Simulation summary

According to r²SCAN, amorphous As29Ga19Te52 (remark: a learned potential made the glass) has a static dielectric constant of 20.6.
According to r²SCAN with HSE06's shift, melt-quenched amorphous 53TiO2–38SiO2–9HfO2 (mol%) (remark: a learned potential made the glass) has a calculated Tauc gap of 4.31 eV and a refractive index at 633 nm of 1.946.
At the r²SCAN with HSE06's shift level, melt-quenched amorphous Ge40Sb20Te40 (remark: a learned potential made the glass) shows a refractive index at 1550 nm of 5.048.
According to r²SCAN+rVV10, amorphous Ge39As31Se30 (remark: a learned potential made the glass) has a density of 4.848 g/cm³, a Young's modulus of 36.8 GPa, a mean coordination of 3.09, a mean bond length of 2.464 Å and a formation energy of -0.0224 eV/atom.